α-quartz SiO$_2$, B$_\text{Si}$-S$_\text{O}$ associate, charge 0, spin 1/2, about C1 symmetry, nucleus: Si with 3 O at 1.61 Å and 1 S at 2.09 Å, 2.09 Å from the atom with the most spin
functional: HSE06
∫(ρ↑ − ρ↓) dV over the atom's Voronoi cell: 0.009 electrons
PAW-sphere s spin population of the atom: -0.003 electrons
N$_p$↑ − N$_p$↓ in the atom's PAW sphere: -0.006 electrons
d-orbital spin population in the atom's PAW sphere: 0.002 electrons

transition state of the gas-phase abstraction MoH2(EtCp)2 + CH3 → MoH(EtCp)2 + CH4, reaction path with 2S+1 = 2
functional: ωB97X-D3(BJ)
imaginary frequency ν‡ (absolute value): 226 cm⁻¹
Hirshfeld charge of the first reactant fragment: 0.02 e
net spin population (α − β) on the first reactant moiety: 0.18

diffusion of the pair of substitutional Cl and a vacancy on Si sites along the coincidence interface of tetragonal MoSi2(110) with Ta-terminated WC-type TaN(0001), periodic interface cell with 4:9 surface cells, 0.1° between the lattices, TaN strain 2.8% × 2.5%
functional: PBEsol
remark: the same calculation in r2SCAN missed its lab check; an idealized interface; may depend on the cell's width
migration barrier along [$\bar{1}$11]: 2.65 eV
in-plane diffusion barrier ⊥ [$\bar{1}$11]: 2.65 eV
minimum migration barrier over directions, relative to the bulk value: 1.24 eV
migration barrier in the easiest direction minus the bulk's, plus the segregation energy: -0.85 eV

diamond cubic Si (space group Fd$\bar{3}$m), Ga$_\text{Si}$-S$_\text{Si}$ associate, total magnetization (μB): 0 for q = +1, 1 for q = 0
functional: r2SCAN
remark: such values missed their lab check
relaxation energy in charge state +1, from the equilibrium geometry of charge state 0: 0.04 eV
Huang-Rhys parameter for charge state +1, from the relaxed geometry of charge state 0: 1.6
effective phonon energy at charge +1, +1/0 configuration coordinate: 22 meV
relaxation energy in charge state 0, from the equilibrium geometry of charge state +1: 0.03 eV
Huang-Rhys parameter for charge state 0, from the relaxed geometry of charge state +1: 1.5
effective phonon energy at charge 0, +1/0 configuration coordinate: 21 meV

Ir (space group Fm$\bar{3}$m), vacancy-mediated calcium diffusion, on the Ir sublattice, in a pair with one Ir vacancy
functional: PBEsol on r2SCAN geometries
remark: the same calculation in r2SCAN missed its lab check on differences between solutes
intrinsic diffusion activation energy (equilibrium vacancies): 4.17 eV
extrinsic diffusion activation energy (fixed vacancy concentration): 2.33 eV

sapphire (Al$_2$O$_3$), C$_\text{Al}$-C$_\text{O}$ associate, ground-state configuration in each charge state
functional: HSE06
remark: not checked against measurements
V$_{rel}$ (q = -1, E$_F$ = VBM): 3.3 Å3
relaxation volume ΔV$_{rel}$ of the -1 charge state, Fermi energy at the conduction band edge: -4.9 Å3
linear strain dependence of the formation energy under in-plane biaxial tension on (001), defect charge -1, Fermi level pinned at the valence band edge: -44 meV/%
strain derivative of the defect formation energy for uniaxial stress along [100] (tensile strain positive), charge state -1, E$_F$ at the VBM, minimum over defect orientations: -26 meV/%
upper limit over orientations of the formation energy vs. tensile strain slope, uniaxial stress along [100], charge -1, Fermi energy at the valence band edge: -10 meV/%

solid Fe(C16H23Si)2 (C16H23Si has SMILES CC(C)(C)c1c[c-]([Si](C)(C)C)c2ccccc12), molecular crystal, SG P21/c, 4 f.u./primitive cell, disordered structure treated as ordered
functional: rev-vdW-DF2
average Fe–C bond length: 2.091 Å
min. intermol. C-H dist.: 2.71 Å
minimum intermolecular H–H distance: 2.21 Å
minimum intermolecular C–C distance: 3.45 Å

gas-phase abstraction pathway from Nb(CH$_3$)$_3$Cl$_2$ + Cl to Nb(CH$_2$)(CH$_3$)$_2$Cl$_2$ + HCl
functional: r2SCAN-D4//ωB97X-D3(BJ)
remark: the same calculation in ωB97M-V missed its lab check on transition metals' reaction enthalpies; a species has a lower, rearranged form
enthalpy change from reactants to products at 298 K: -42.3 kJ/mol

the reaction HCOOH* → CHOH* + O* on Ru(0001) precovered with 5.9 CH3 per nm², 1.02 nm² cell
functional: r2SCAN+rVV10//rev-vdW-DF2
remark: the same calculation in rev-vdW-DF2 missed its lab check on clean surfaces' barriers; an adsorbed state may be short-lived
reverse activation barrier from the separately adsorbed products: 1.17 eV

a-Ga$_2$O$_3$, Ga atom (bonded to 5 O; 3.24 Å from the defect) at interstitial H (charge +1; as a hydroxyl; nearest metals Ga at 2.4 Å, Ga at 2.5 Å, Ga at 2.5 Å, Ga at 2.6 Å and Ga at 3.0 Å)
functional: LAK on r2SCAN geometries
remark: such values missed their lab check; a learned potential made the glass
nuclear quadrupole coupling constant C_Q of ⁷¹Ga: 15.9 MHz

Ti(CH$_3$)Cl* dissociation to Ti(CH$_3$)* + Cl* on the (110) face of Al-terminated Al$_3$Ti carrying 5.7 Al(CH$_3$) per nm², 1.4 nm² of surface per periodic cell
functional: harmonic transition-state theory on optB88-vdW//rev-vdW-DF2
remark: the same calculation in rev-vdW-DF2 missed its lab check on clean surfaces' barriers; an adsorbed state may be short-lived; the layer has a lower arrangement that the search missed; the barrier may be too high, as the path starts above the reactants' lowest state; the layer rearranges into a higher form than its reference, and a lower one may exist; the search may have missed a lower arrangement of the layer
300 °C reverse rate constant per site at unit coverages, log10(k/s⁻¹): 6.3

a-Ga-Zn-O (cation ratio Ga:Zn = 1:5), O atom (bonded to 4 Zn; 3.62 Å from the defect) at an O vacancy (charge 0; the missing O was bonded to 1 Ga and 3 Zn; nearest metals Zn at 1.5 Å, Zn at 1.6 Å, Zn at 1.6 Å, Ga at 2.6 Å and Zn at 3.2 Å)
functional: LAK on r2SCAN geometries
remark: such values missed their lab check; a learned potential made the glass
¹⁷O quadrupole coupling constant (C_Q): 2.69 MHz

m-HfO$_2$, Nb$_\text{Hf}$-H$_\text{i}$ associate, ground-state configuration in each charge state
functional: HSE06
remark: the supercell may bias an open shell's anisotropy; not checked against measurements
linear strain dependence of the formation energy under in-plane biaxial tension on (001), defect charge -1, Fermi level pinned at the valence band edge: -109 meV/%
∂E$_{form}$/∂ε for [100] uniaxial loading with free lateral relaxation, tensile strain positive, charge -1, Fermi energy at the VBM: -61 meV/%

pristine (100) face of TiN, ordered monolayer of the sulfonic acid C6H6O3S (R-SO3H → RSO3* + ½ H2, R = phenyl), 4.48 molecules/nm², 2 per cell
functional: rev-vdW-DF2
average number of bonds to the surface: 2 per molecule
mean molecule–substrate oxygen–titanium bond distance: 2.08 Å

amorphous In-Zn oxide (In:Zn = 1:3), In atom (bonded to 6 O; 3.97 Å from the defect) at an O vacancy holding two H (charge +2; as one H on metal and a hydroxyl; the missing O was bonded to 3 In and 1 Zn; nearest metals Zn at 1.7 Å, In at 2.0 Å, In at 2.6 Å, In at 3.0 Å and In at 3.6 Å)
functional: HSE06 on r2SCAN geometries
remark: such values missed their lab check, which had only other elements; a learned potential made the glass
C_Q (e²qQ/h) of ¹¹⁵In: 224 MHz

Si$_{0.5}$Ge$_{0.5}$(100) in which the dimer Si carries OH and the dimer Ge carries H, alternating sides along the row, band of the bend of OH bonded to Si (mixed with the Si-O stretch of OH bonded to Si; motion of the slab's own bonds; 2 modes per cell) at the reacting site after the step O-H* + SiMe3(NMe2) → O-SiMe3* + HNMe2, cell covering 1.2 square nanometres
functional: PBEsol
remark: not checked against measurements; one random arrangement of the alloy; the product may have lower forms
infrared band strength per cell for out-of-plane polarisation: 6.4 km/mol